When the (110) surface of In3NP2 (Cmc21) (11.5 Å film) is calculated with HSE06, the ionization energy is 5.61 eV.
We ran HSE06 on Ta3NbW4 (Pmmm, No. 47) and found that its density of states within about 0.4 eV of the Fermi level is 0.648 states/eV per atom, its shear modulus (Hill average) is 47.58 GPa, its Young's modulus (Hill average) is 134.6 GPa and its Poisson's ratio (Hill average) is 0.414.
When a neutral Al vacancy (site 4 of 5) in Pt3NiCuAl7 (Amm2) (24-atom cell, from the pure elements) is calculated with MACE-MPA-0 (machine-learned potential), the formation energy is 2.05 eV.
When Rh substituting for Zr in monoclinic ZrO2 (P21/c) (1 in 8) is calculated with MACE-MPA-0 (machine-learned potential), the substitution energy is 9.00 eV.
When the (010) surface of Al2PN (Cm) (5.2 Å film) is calculated with PBEsol, the surface energy is 1.29 J/m2.
When the (100) surface of zircon-type LuVO4 (I41/amd) (7.0 Å film) is calculated with HSE06, the electron affinity is 3.69 eV.
When Lu substituting for La (15-fold site) in La3Cu (Pnma) (1 in 24) is calculated with r²SCAN+SOC (remark: doubtful: it includes the strain energy of another functional's geometry), the substitution energy is 0.06 eV.
When Y4RuCu3 (P4/mmm) is calculated with PBEsol, the volume is 19.8 Å³/atom.
When Sc6MoAs2 (P-62m, No. 189) is calculated with r²SCAN+SOC, the volume is 20.7 Å³/atom.
When the (100) surface of Sc2CoAl4Ge2 (I4/mmm) (6.0 Å film) is calculated with HISS, the work function is 4.40 eV.
When a two-dimensional crystal of LiCrBr4 (P2/m, No. 10) (N = 3 layers) is calculated with HISS (remark: doubtful), the hole mass (harmonic mean over directions) is 0.964 m_e.
When neutral Sb(Mn) (site 2 of 2) in Mn3Pd12Sb (P4/mmm, No. 123) (supercell size: 32 atoms, reference: pure elements) is calculated with MACE-MPA-0 (machine-learned potential), the formation energy is -0.65 eV.
We ran BLYP+D3(BJ) on Cd(Al) in InAlTe3 (Cc, No. 9) (1 out of 6) (remark: doubtful: the moment doesn't fit the electron count, so bands are partly filled on this k-mesh) and found that its net spin moment of the cell is 0.535 μB and its largest spin moment on one atom is 0.203 μB.
When the Pd3Ni3Ge2Si (10-10) surface (P-62m, No. 189) (t_film = 21.5 Å) is calculated with HSE06, the work function is 4.60 eV.
When In3Se2S2 (C2/m, No. 12) is calculated with BEEF-vdW (remark: doubtful: it includes the strain energy of another functional's geometry), the formation energy is -0.50 eV/atom.
When Ag3BiSe4 (I-42m, No. 121) is calculated with HSE06, the density of states within about 0.4 eV of the Fermi level is 0.169 states/eV per atom.